Within ωB97M-V/SMD//B3LYP-D4, the intermediate in the aqueous cleavage of the Ti-N bond of Ti(NH2)3-NHTi(NH2)3 (a cluster model of a nitrogen-rich nitride of Ti) by HF (3 further explicit waters, etchant at 1 mol/L, a path on which the metal first binds the new group; at this point: with the bond whole and a new group other than water on the metal) is found to have a Ti–N(leaving group) Wiberg bond index of 0.45, an IAO charge on the central Ti atom of 1.34 e and an IAO partial charge of the leaving nitrogen atom of -0.93 e.